[r2SCAN meta-GGA] Ga₂FeZr₆ [P6̄2m, no. 189]: B_0 = 104 GPa
[r2SCAN meta-GGA] pyrite-type SiP2 [Pa-3]: B_0 = 120 GPa [experiment: SiP2 (phase not stated): bulk modulus 128.4 GPa (298 K)]
[r2SCAN meta-GGA] PaAs₂ [P4/nmm, no. 129]: B_0 = 115 GPa
[r2SCAN meta-GGA] FeCo4Ga [C2/m]: B_0 = 181 GPa
[r2SCAN+rVV10] Au₆K₄S₅ [P6̄2c, no. 190]: B_0 = 27 GPa
[r2SCAN meta-GGA] Nb₃NiS₆ [P6₃22, no. 182]: B_0 = 88 GPa
[r2SCAN meta-GGA] SnBa₄Sb [I4mm, no. 107]: B_0 = 23 GPa
[r2SCAN meta-GGA] C14 WBe2 [P63/mmc]: B_0 = 228 GPa
[GGA-PBEsol] InLa₅Te₄ [I4/m, no. 87]: B_0 = 58 GPa
[r2SCAN meta-GGA] Al₂Cu₄Y [I4/mmm, no. 139]: B_0 = 120 GPa
[r2SCAN+rVV10] VBO₄ [I4̄, no. 82]: B_0 = 22 GPa
[r2SCAN+rVV10] CdBi₄Se₇ [P2₁/m, no. 11]: B_0 = 40 GPa
[r2SCAN+rVV10] Hf2SnSb3 [P-4m2]: B_0 = 97 GPa
[r2SCAN+U] CuV₂P₃O₁₂ [C2, no. 5]: B_0 = 114 GPa
[r2SCAN+rVV10] MgIn2N2 [R-3m]: B_0 = 118 GPa
[r2SCAN+rVV10] KSb₃O₄Cl₂ [Amm2, no. 38]: B_0 = 54 GPa
[r2SCAN meta-GGA] Nb4NiGe [I422]: B_0 = 197 GPa
[r2SCAN+U] BaCuVO₇P [Pnma, no. 62]: B_0 = 90 GPa
[r2SCAN meta-GGA] delafossite CuYO₂ [R3̄m, no. 166]: B_0 = 128 GPa
[r2SCAN meta-GGA] Ti₂ON [R3̄m, no. 166]: B_0 = 252 GPa
[r2SCAN meta-GGA] antiperovskite InLa₃N: B_0 = 69 GPa
[r2SCAN+rVV10] Sn₂CdAs₂ [R3̄m, no. 166]: B_0 = 59 GPa
[r2SCAN+U] Ti₅Pb₅O₁₄ [P1, no. 1]: B_0 = 59 GPa
[r2SCAN+rVV10] trigonal zirconium(IV) molybdate [P3̄1c, no. 163]: B_0 = 35 GPa [experiment: bulk modulus 17 GPa (α)]
[r2SCAN+rVV10] Tl2ZnSnS4 [I-42m]: B_0 = 36 GPa
[r2SCAN meta-GGA] Pd₂Nd₅O₁₂ [C2/m, no. 12]: B_0 = 148 GPa
[r2SCAN meta-GGA] Cu2SiSe2S [Cmc21]: B_0 = 77 GPa
[r2SCAN+rVV10] DyTl₂Cl₅ [Pnma, no. 62]: B_0 = 28 GPa
[r2SCAN+rVV10] Pd3Te8 [R-3]: B_0 = 71 GPa
[r2SCAN meta-GGA] silver plumbite (Ag₂PbO₂) [C2/c, no. 15]: B_0 = 48 GPa
[r2SCAN+rVV10] ZrMgI₆ [P3̄1c, no. 163]: B_0 = 14 GPa
[r2SCAN meta-GGA] MgAu3 [P63/mmc]: B_0 = 126 GPa